First-principles data

Within DFT (PBEsol), a v<sub>N</sub><sup>0</sup> center (site 1 of 6) in ScAl<sub>5</sub>N<sub>6</sub> (No. 8) (supercell size: 36 atoms) is found to have an average outward displacement of the defect's nearest neighbors of -0.031 Å and a largest atomic shift in the host crystal of 0.153 Å.